Computed values

hydroxylated α-Al2O3(1-102), with 4.1 terminal OH and 4.1 bridging OH per nm², etch step *Al + *OH + HF(g) + HF(g) → *Al-F + HF(g) + H2O(g) (HF turning OH into H2O, with a second HF as the proton's relay), 1.22 nm² cell | transition-state theory on RPBE//r2SCAN+rVV10 (remark: not checked against measurements; a higher saddle may lie on the way; a lower path may exist; the products lie above the transition state; the saddle covers only a later part of the step) | log10 of the rate constant of crossing the barrier in s⁻¹ (from the start of the path, 25 °C) 5.1 | log10 of the rate constant of crossing the barrier in s⁻¹ (from the start of the path, 250 °C) 8.6 | log10 of the rate constant of crossing the barrier in s⁻¹ (from the start of the path, 600 °C) 10.5
amorphous Ga-Zn oxide (Ga:Zn = 2:1), O atom (bonded to 2 Ga and 1 Zn; 3.55 Å from the defect) at interstitial H (charge -1; as H on metal; nearest metals Ga at 1.6 Å, Ga at 2.5 Å, Zn at 2.6 Å, Ga at 2.9 Å and Ga at 3.1 Å) | r²SCAN (remark: such values missed their lab check; a learned potential made the glass; usually not the lowest form at this charge; the sign means little, as η is near 1) | quadrupole coupling C_Q of ¹⁷O 4.45 MHz | field-gradient asymmetry η 0.94
Al(CH$_{3}$)$_{3}$* → Al(CH$_{3}$)$_{2}$* + CH$_{3}$* over RhAl(110) terminated by Al and Rh, CH$_{2}$CHCH$_{2}$ precoverage 3.0 nm⁻², 1.01 nm² cell | r2SCAN+rVV10//rev-vdW-DF2 (remark: the same calculation in rev-vdW-DF2 missed its lab check on clean surfaces' barriers; the barrier may be too high, as the path starts above the reactants' lowest state; the saddle has no imaginary mode on a rigid slab; the layer rearranges into a higher form than its reference, and a lower one may exist) | activation barrier from the adsorbed reactant 0.92 eV | reverse activation barrier from the separately adsorbed products 1.35 eV | energy of the transition state relative to the gas-phase reactant -0.53 eV
β-Si3N4(0001) with 6.0 OH and 6.0 NH per nm², etch step (*N)2(*NH)Si(OH) + HF(g) + NH3(g) → (*N)(*NH)SiF(OH) + *NH + NH3(g) (HF breaking the Si-N back bond (to *N), with NH3 as the proton's relay), 1.50 nm² cell | transition-state theory on rev-vdW-DF2//r2SCAN+rVV10 (remark: r2SCAN+rVV10 missed its lab check on barriers; a higher saddle may lie on the way; a proton is already shared or passed in the adsorbed state; the saddle covers only a later part of the step; the surface is metastable, as it has a lower form) | log10 of the rate constant of crossing the barrier in s⁻¹ (from the adsorbed state, 25 °C) -10.1 | log10 of the rate constant of crossing the barrier in s⁻¹ (from the adsorbed state, 250 °C) 0.2 | log10 of the rate constant of crossing the barrier in s⁻¹ (from the adsorbed state, 600 °C) 5.7
HfO2 (Pca21), Sr on Hf's site, net spin 1 μB at charge +1 and 0 μB at charge 0 | r²SCAN (remark: the same atoms are lower as another defect; such values missed their lab check) | effective phonon energy (charge +1, along the +1/0 configuration coordinate) 24 meV | relaxation energy (charge 0, from the geometry of charge +1) 1.20 eV | Huang Rhys factor (charge 0, from the geometry of charge +1) 35 | effective phonon energy (charge 0, along the +1/0 configuration coordinate) 29 meV | emission width at 0 K (electron capture at charge +1) 0.57 eV
adsorption system BOC(CH$_{3}$)(CHC(CH$_{3}$)(O)) on rhodium (100) | rev-vdW-DF2 | shortest bond from adsorbate B to surface Rh 2.17 Å | shortest bond from adsorbate C to surface Rh 2.09 Å | shortest bond from adsorbate O to surface Rh 2.04 Å | B-O bond length within the adsorbate 1.40 Å | longest O-C bond length within the adsorbate 1.44 Å | longest C-C bond length within the adsorbate 1.51 Å
germanium (No. 227), Ag interstitial at the Lomer dislocation, Burgers vector 1/2⟨110⟩, line along ⟨110⟩, glide plane (001), core structure: 5/7 ring, one defect per 16.1 Å of line | dielectric-dependent r2SCAN hybrid on r2SCAN geometries (remark: the same calculation in r2SCAN missed its lab check in Si; an electronic state is unsure; the crystal between the cell's cores is strongly sheared) | binding energy to the dislocation (positive if they attract, charge +1) 1.15 eV
hydroxylated α-cristobalite SiO$_{2}$(101) (single silanols, 4.9 OH/nm²), band of the Si-O stretch of OH bonded to Si (mixed with the bend of OH bonded to Si; motion of the slab's own bonds; the lower in wavenumber of 2 such; one mode per cell) at the reacting site after the step O-SiMe3* + SiH2Cl2 → O-SiH2Cl* + SiMe3Cl (earlier: SiMe3(NMe2) binds at O-H and loses NMe2 as HNMe2), 1.6 nm² cell | PBEsol (remark: not checked against measurements; the product may have lower forms) | infrared intensity (per cell, field normal to the surface) 50 km/mol